Computed values

Crystal & Space group & System & Theory & Result \\
\hline
InSSeTl & P4/mmm & - & r2SCAN+D3(BJ) & density of states within about 0.2 eV of the Fermi energy 0.473 states/eV per atom; average band velocity magnitude at E$_{F}$ 7.452 10⁵ m/s \\
Hf$_{2}$LaNaTe$_{6}$ & Amm2 & - & RPBE & density of states within about 0.2 eV of the Fermi energy 0.130 states/eV per atom \\
N$_{5}$Ti$_{2}$VW$_{2}$ & I4mm & - & LAK & density of states within about 0.2 eV of the Fermi energy 0.432 states/eV per atom \\
AsB$_{2}$N & P$\bar{3}$m1 & on the lattice of B2NP & rev-vdW-DF2 & density of states within about 0.2 eV of the Fermi energy 0.260 states/eV per atom; average band velocity magnitude at E$_{F}$ 10.42 10⁵ m/s \\